{"compound": "Mn3Zn2Ge5 (manganese zinc germanide)", "space_group": "Amm2", "method": "DFT-r2SCAN", "formation enthalpy [eV/atom]": -0.05}
{"compound": "Li2Ti2VN5 (lithium titanium vanadium nitride)", "space_group": "P-1", "method": "DFT-r2SCAN", "atomic volume [Å3/atom]": 10.8}
{"compound": "Hf2TeO6", "space_group": "P-1", "method": "r²SCAN+rVV10", "ρ [g/cm^3]": 8.72, "energy above the convex hull of competing phases [meV atom⁻¹]": 57, "atomization energy per atom [eV/atom]": 6.56}
{"compound": "CuSeO4", "space_group": "Pnma", "method": "r²SCAN+U+rVV10", "modulus of rigidity (G) [GPa]": 27, "Young's modulus [GPa]": 73}
{"compound": "Cu2MoO4(O2)", "space_group": "P2/c", "method": "DFT-r2SCAN", "max. atomic moment [μ_B]": 0.53, "saturation magnetization [T]": 0.00, "energy advantage of parallel spin alignment over the best alternative arrangement [meV per magnetic atom]": -78}
{"compound": "SrNi2O4 (strontium nickel oxide)", "space_group": "Pbcm", "method": "a learned potential, on a structure that the potential relaxed and DFT didn't", "V_MLIP (MLIP-relaxed geometry, not DFT-relaxed) [Å3/atom]": 10.84, "energy of formation ΔE_f from a machine-learned interatomic potential at the geometry optimized with that potential rather than DFT [eV/atom]": -1.607, "energy relative to competing phases from a machine-learning potential, on a geometry optimized with the potential but not with DFT [meV atom⁻¹]": 137}
{"compound": "YPSe3", "space_group": "P-1", "method": "r²SCAN+rVV10", "atomic volume [Å3/atom]": 24.6}
{"compound": "Fe2RuO6 (iron ruthenium oxide)", "space_group": "P42/mnm", "method": "r²SCAN+U", "max. atomic moment [μ_B]": 3.86, "saturation magnetization [T]": 0.00, "abs((N_↑ − N_↓)/(N_↑ + N_↓)) at E_F [%]": 0.00, "energy advantage of parallel spin alignment over the best alternative arrangement [meV per magnetic atom]": -37}